Computed values

Task: estimate the ωB97X-D3(BJ) result for the first-order saddle point on the gas-phase protolysis pathway from SiHCl₂OCH₃ + CH₃OH to SiHCl(OCH₃)₂ + HCl (S = 0 pathway).
Answer: interatomic distance R(H-Cl) of the incipient bond 1.84 Å and Mayer's bond order for the nascent hydrogen-chlorine bond 0.28

Q: What does transition-state theory on r²SCAN+rVV10 give for one Ar atom in glassy SiO_x at x = 1.5 (Si₄₄O₆₆ structural model) (at one cell's bottleneck, in a ring of 8 Si and 7 O atoms, centred 2.11 Å from the nearest atom of the undisturbed glass, closest contact Ar to O 2.58 Å) (remark: not checked against measurements; the glass is a bond-switching model; uncertain by an order of magnitude or more; a real film may be far more permeable)?
A: The decimal logarithm of the permeability P (mol m⁻¹ s⁻¹ Pa⁻¹) of that simulation cell in the dilute-gas limit at 25 °C is -33.9, the decimal logarithm of the permeability P (mol m⁻¹ s⁻¹ Pa⁻¹) of that simulation cell in the dilute-gas limit at 200 °C is -26.6, the decimal logarithm of the permeability P (mol m⁻¹ s⁻¹ Pa⁻¹) of that simulation cell in the dilute-gas limit at 400 °C is -22.9 and the decimal logarithm of the permeability P (mol m⁻¹ s⁻¹ Pa⁻¹) of that simulation cell in the dilute-gas limit at 900 °C is -19.1.

Task: estimate the HSE result for the Ni interstitial in sapphire (alumina) (defect charge +1, electron spin 1/2, point symmetry close to Ci).
Answer: total aluminum spin population -0.01 electrons, total nickel spin population 0.91 electrons and total oxygen spin population 0.10 electrons

Task: estimate the DD-r²SCAN result for the N-Mg pair (N_As–Mg_Ga) in zinc-blende gallium arsenide (F4̄3m) (lowest formation energy configuration for each q).
Answer: relaxation volume at charge -1, Fermi level at the top of the valence band -23.5 Å3, relaxation volume ΔV_rel of the -1 charge state, Fermi energy at the conduction band edge -41.6 Å3, biaxial strain coefficient of the formation energy ((001) plane, tensile strain positive) in charge state -1, Fermi energy at the valence-band maximum 126 meV/%, dE_f/dε for uniaxial stress ∥ [110] (ε > 0 in tension, q = -1, EF = E_VBM, min. over orientations) 52 meV/% and maximum strain derivative of the defect formation energy over orientations, uniaxial tension along [110], charge state -1, Fermi level at the VBM 72 meV/%

Q: What does harmonic transition-state theory on r²SCAN+rVV10//rev-vdW-DF2 give for the reaction CH3CH2I* → C2H5* + I* on Rh(111) precovered with 1.9 (EtCp) per nm² (1.57 nm² cell) (remark: the same calculation in rev-vdW-DF2 missed its lab check on clean surfaces' barriers; the slab's lower magnetic state isn't used)?
A: The log₁₀ of the forward rate constant kf (s⁻¹) at 200 °C is 9.6, the log₁₀ of the forward rate constant kf (s⁻¹) at 300 °C is 10.2, the log₁₀ of the forward rate constant kf (s⁻¹) at 400 °C is 10.7 and the common logarithm of the rate constant of the back reaction in s⁻¹ per site, at 300 °C and unit coverages is -1.6.

Q: What does rev-vdW-DF2 give for the reaction Cu(dmap)2* → Cu(CH3N(CH3)CH2C(CH3)O)(dmap)* + H* on Al-terminated θ-CuAl2(001) (dmap: 1-dimethylamino-2-propoxide) (remark: this method puts whole depositions too far uphill; a bond is so stretched that an adsorbate may be little more than its pieces)?
A: The ΔrE for separately adsorbed species is 0.27 eV.

Q: What does r²SCAN give for an N vacancy near the interface of SiO₂ on polar Al₀.₂₅Ga₀.₇₅N surfaces (3.2 Å into the Al0.25Ga0.75N from interface 2, the N face, (000-1), of Al0.25Ga0.75N against SiO2, at a site bonded to 2 Al + 2 Ga, Fermi level at the VBM of Al0.25Ga0.75N, against N2 molecules) (remark: one site in one model; includes a wider rearrangement of the stack; not checked against measurements)?
A: The ΔEf, charge state +3 is 0.26 eV and the ΔEf, charge state +2 is 0.93 eV.

Task: estimate the PBEsol (partly with r²SCAN force constants) + T-matrix and Boltzmann transport result for a Pb substitutional on Ga in indium gallium zinc oxide (R3m) (ordered host, defect charge +1, defect density 1E20/cm³, carrier scattering of phonons omitted, direction-averaged) (remark: the same calculation in r2SCAN missed its lab check on dopants that give free carriers; the defect's scattering is probably a little low; the real, disordered material conducts heat much less well).
Answer: lattice thermal conductivity at room temperature with defect scattering from force-constant changes only 20.8 W/m-K